DFT results

rhombohedral ScHf2Zr4 (space group R-3m), (11-20)-oriented surface, d_slab = 7.9 Å by HSE06 -> vacuum work function 3.2 eV
orthorhombic TaWN2 (space group Cmc21), (110)-oriented surface, d_slab = 12.2 Å by HSE06 -> vacuum work function 3.8 eV
monoclinic SrCuMnTe3 (space group P21/m), (001)-oriented surface, d_slab = 9.0 Å by optPBE-vdW -> vacuum work function 5.1 eV
orthorhombic Ta5Ru6Pt (space group Immm), (001)-oriented surface, d_slab = 12.7 Å by r2SCAN -> vacuum work function 4.7 eV
tetragonal AuAg2In (space group I-4m2), (100)-oriented surface, d_slab = 8.3 Å by HSE06 (remark: doubtful) -> vacuum work function 4.2 eV
CaNi4Sb2 (space group P42/mnm), (100) surface, 11.3 Å film by r²SCAN-L -> vacuum work function 3.8 eV
PtBiSe (space group P213), (001) surface, 9.7 Å film by r²SCAN+SOC -> vacuum work function 4.5 eV
hexagonal NbInS2 (space group P-6m2), (11-20)-oriented surface, d_slab = 8.2 Å by HSE12s -> vacuum work function 4.2 eV